Computed values

Formula; Symmetry; Method; Hill-averaged shear modulus GH [GPa]; Young's modulus (Voigt–Reuss–Hill average) [GPa]; Stiffness matrix element C11 [GPa]; Stiffness matrix element C12 [GPa]; Stiffness matrix element C13 [GPa]; Stiffness matrix element C33 [GPa]
Pb2SnSTe2; P-3m1; PET-OMAD-S (machine-learned potential); 22.40; 57.91; 75.33; 24.87; 39.63; 60.15